Simulation summary

Ag3In (space group C2/m) by DFT-PBE => shortest interatomic distance d_min 2.878 Å
GeSi2N4 (space group P21/m) by DFT (LDA) => shortest interatomic distance d_min 1.725 Å
CsGaS2-mC16 by DFT-r2SCAN => shortest interatomic distance d_min 2.287 Å
Pb6SSe5 (space group C2/m) by DFT-PBE => shortest interatomic distance d_min 3.036 Å
ordered Hf0.8Ti0.2C (space group C2/m) by DFT-PBEsol => shortest interatomic distance d_min 2.237 Å
magnesium metagermanate (space group C2/m) by DFT-PBEsol => shortest interatomic distance d_min 1.719 Å
KAgSiO3 (space group C2/c) by DFT-PBEsol => shortest interatomic distance d_min 1.605 Å
Na2CoRuO4 (space group C2/m) by DFT-PBE => shortest interatomic distance d_min 2.041 Å
Ga3Al2AsSb4 (space group Cm) by DFT-PBEsol => shortest interatomic distance d_min 2.471 Å
(001) KO4Br surface (space group I41/a), 13.0-Å-thick slab by DFT-PBEsol (remark: doubtful) => shortest interatomic distance d_min 1.651 Å
WMoN (space group P2/m) by DFT-PBE => shortest interatomic distance d_min 2.147 Å
SiCO4 (space group Cc) by DFT-PBE => shortest interatomic distance d_min 1.377 Å